Computed values

[PBEsol] KMg4Sr (F-43m, no. 216): Voigt–Reuss–Hill shear modulus = 12.44 GPa, polycrystalline Young's modulus (Hill) = 31.47 GPa, second-order elastic constant C11 = 36.49 GPa, second-order elastic constant C12 = 15.20 GPa, second-order elastic constant C44 = 13.81 GPa, direction-averaged Drude plasma frequency = 4.088 eV
[PET-MAD-S 1.6 (machine-learned potential)] GeInPt5 (P4/mmm, no. 123): Voigt–Reuss–Hill shear modulus = 62.12 GPa, polycrystalline Young's modulus (Hill) = 166.1 GPa, second-order elastic constant C11 = 237.1 GPa, second-order elastic constant C12 = 140.9 GPa, second-order elastic constant C13 = 134.8 GPa, second-order elastic constant C33 = 229.5 GPa
[PET-OMat-S (machine-learned potential)] Ni5Re (P-62m, no. 189): Voigt–Reuss–Hill shear modulus = 89.91 GPa, polycrystalline Young's modulus (Hill) = 239.1 GPa, second-order elastic constant C11 = 382.3 GPa, second-order elastic constant C12 = 185.7 GPa, second-order elastic constant C13 = 140.5 GPa, second-order elastic constant C33 = 408.7 GPa
[PET-MAD-S 1.6+D3(BJ) (machine-learned potential)] ClI2Sc (C2/m, no. 12): Voigt–Reuss–Hill shear modulus = 6.64 GPa, polycrystalline Young's modulus (Hill) = 16.77 GPa, ν_H = 0.263
[SevenNet-0 (machine-learned potential)] YMn2O6 (P-31m): Voigt–Reuss–Hill shear modulus = 57.30 GPa, polycrystalline Young's modulus (Hill) = 150.7 GPa, second-order elastic constant C11 = 234.4 GPa, second-order elastic constant C12 = 108.4 GPa, second-order elastic constant C13 = 93.99 GPa, second-order elastic constant C33 = 174.3 GPa
[GAM] ordered In0.6Al0.4P0.4Sb0.6 (R3m, no. 160): Voigt–Reuss–Hill shear modulus = 27.24 GPa, polycrystalline Young's modulus (Hill) = 67.71 GPa, second-order elastic constant C11 = 82.90 GPa, second-order elastic constant C12 = 26.25 GPa, second-order elastic constant C13 = 20.70 GPa, second-order elastic constant C33 = 94.29 GPa
[MACE-MPA-0 (machine-learned potential)] CGaV2 (R3m, no. 160): Voigt–Reuss–Hill shear modulus = 83.54 GPa, polycrystalline Young's modulus (Hill) = 214.1 GPa, second-order elastic constant C11 = 307.1 GPa, second-order elastic constant C12 = 113.8 GPa, second-order elastic constant C13 = 115.8 GPa, second-order elastic constant C33 = 197.6 GPa
[PET-OMat-S (machine-learned potential)] AlAuTe4Zn2 (I-42m, no. 121): Voigt–Reuss–Hill shear modulus = 19.40 GPa, polycrystalline Young's modulus (Hill) = 50.84 GPa, second-order elastic constant C11 = 61.62 GPa, second-order elastic constant C12 = 36.79 GPa, second-order elastic constant C13 = 36.60 GPa, second-order elastic constant C33 = 59.07 GPa